Within HSE06 hybrid DFT, MgS₃Zn₂ (Cmc2₁, #36) is found to have a HSE06 Fermi surface complexity factor for electrons of 1, a HSE06 electron effective mass along the lightest direction of 0.22 m_0, a maximum eigenvalue of the electron effective mass tensor at the HSE06 level of 0.25 m_0, a minimum vertical separation between the two lowest conduction bands near the CBM (HSE06) of 0.92 eV, an assured HSE06 conduction-band complexity factor of 1 and an assured DOS mass md* for electrons from HSE06 of 0.23 m_0.
Within HSE06 hybrid DFT, wurtzite-derived cadmium germanium nitride is found to have a HSE06 Fermi surface complexity factor for electrons of 1, a HSE06 electron effective mass along the lightest direction of 0.18 m_0, a maximum eigenvalue of the electron effective mass tensor at the HSE06 level of 0.20 m_0, an assured HSE06 conduction-band complexity factor of 1, an assured DOS mass md* for electrons from HSE06 of 0.18 m_0 and a minimum direct CB1–CB2 splitting near the CBM (HSE06, up to 5 eV) of 3.01 eV.
Within HSE06 hybrid DFT, PbGa2O4 (Ama2) is found to have a HSE06 Fermi surface complexity factor for electrons of 1.2, a HSE06 electron effective mass along the lightest direction of 0.71 m_0, a maximum eigenvalue of the electron effective mass tensor at the HSE06 level of 1.28 m_0, a minimum vertical separation between the two lowest conduction bands near the CBM (HSE06) of 0.57 eV, an assured HSE06 conduction-band complexity factor of 1 and an assured DOS mass md* for electrons from HSE06 of 0.83 m_0.
ordered CdTe₀.₅Se₀.₅ (P4̄m2, #115) was studied in HSE06 hybrid DFT, where its HSE06 Fermi surface complexity factor for electrons equals 0.9, its HSE06 electron effective mass along the lightest direction equals 0.11 m_0, its maximum eigenvalue of the electron effective mass tensor at the HSE06 level equals 0.11 m_0, its minimum vertical separation between the two lowest conduction bands near the CBM (HSE06) equals 2.2 eV, its assured HSE06 conduction-band complexity factor equals 0.9 and its assured DOS mass md* for electrons from HSE06 equals 0.10 m_0.